DFT results

4H-SiC (P63mc), S on C's site next to Si on C's site, 4H polytype, charge +2, C1 symmetry | RPBE at r²SCAN's lattice | mean distance from Si to 4 Si neighbours (for the defect's Si): 2.149 Å